Computed values

compound  symmetry  case  theory  theoretical energy band gap [eV]
Ni1 S3 Sn1 Ti1  #11  two-dimensional crystal, 1 monolayer  vdW-DF2  0.00
As1 Bi1 Sr1  #63  (001) facet, 8.7 Å thick layer  SG4  0.00